First-principles data

Formula & System & Method & Remark & Defect level (+2/0) above E_V of a-InGaZnO₄ [eV] \\
\hline
near-interfacial V_O in model 2 of an amorphous SiO₂/InGaZnO₄ bilayer, both layers amorphous & z = 2.1 Å into a-InGaZnO₄ (z = 0 at interface 2), bonding neighbors: 1 Ga, 2 In, 1 Zn & r2SCAN meta-GGA & one site in one model; one charge is only metastable; the glass itself may hold the carrier; not converged with the cell's size; a lower structure may be missing; the same calculation in HSE06 missed its lab check & 2.45 \\